Calculated properties

compound; symmetry; system; functional; remark; highest zone-center phonon frequency [cm⁻¹]; lab value
Pb7Sn3; C2/m; -; DFT-r2SCAN; without LO-TO splitting; 74; -
orthorhombic In₄AsSb₃; No. 25; -1% biaxial strain parallel to (001); PET-OMat-S (machine-learned potential); without LO-TO splitting; 192; -
Ba2AlTaO6; Fm-3m; -; SevenNet-0 (machine-learned potential); without LO-TO splitting; 739; -
tetragonal CuGeP₂; No. 122; +1% biaxial strain parallel to (001); PET-OMat-S (machine-learned potential); without LO-TO splitting; 342; -
tetragonal MnPd₂Pt; No. 123; -; DFT-PBEsol; without LO-TO splitting; 230; -
hexagonal vanadium disilicide; -; +2% biaxial strain parallel to (11-20); HISS; without LO-TO splitting; 443; -
orthorhombic silver sesquioxide; No. 43; -2% biaxial strain parallel to (100); DFT-PBEsol; without LO-TO splitting; 595; -
tetragonal WZnAl₂; No. 119; (001) plane strained biaxially by +2%, remaining dimensions unchanged; SOGGA; without LO-TO splitting; 336; -
rhombohedral dibismuth tritelluride; -; [1-100] axis strained uniaxially by -3.6%; DFT (LDA); without LO-TO splitting; 144; unstrained Bi2Te3 (R-3m): highest zone-centre phonon 134 cm⁻¹ (single crystal, 298 K, A1g Raman mode, bulk, Raman spectroscopy)
spinel MgTi₂O₄; -; +1% biaxial strain parallel to (110); PET-OMat-S (machine-learned potential); without LO-TO splitting; 612; -
BaCaAu2; P4/mmm; -; DFT-HSE06; without LO-TO splitting; 168; -
orthorhombic Mo₂IrNi; No. 47; -; PET-OMAD-S (machine-learned potential); without LO-TO splitting; 234; -
InGaBAlP4; Pm; -; GFN1-xTB (tight binding); without LO-TO splitting; 531; -
tetragonal AgGa₂SbTe₂; No. 119; -; DFT-r2SCAN; without LO-TO splitting; 222; -
cubic Ba₂IrNiO₆; No. 225; +2% biaxial strain parallel to (001); DFT-r2SCAN; without LO-TO splitting; 702; -
trigonal ZnHg₅Se₄Te₂; No. 156; -; optPBE-vdW; without LO-TO splitting; 168; -
tetragonal WMn₂Pt; No. 123; -; DFT-PBEsol; without LO-TO splitting; 267; -
tetragonal Ba₄Hg; No. 87; -; DFT-PBEsol; without LO-TO splitting; 86; -
orthorhombic Sn₂CN₄; No. 41; [001] axis strained uniaxially by +1.2%; DFT-PBEsol; without LO-TO splitting; 2157; -
Sc6Al2O; Fm-3m; -; DFT-PBEsol; without LO-TO splitting; 456; -
W2Al; I4/mmm; on the lattice of V2Al; MACE-MPA-0 (machine-learned potential); without LO-TO splitting; 381; -
orthorhombic InScO₃; No. 74; -; DFT-r2SCAN; without LO-TO splitting; 683; -
monoclinic K₂PbHfTe₄; No. 10; -; DFT-PBEsol; without LO-TO splitting; 147; -
Mg3ZnSi2O8; Cm; -; rigid-ion Morse (force field); without LO-TO splitting; 881; -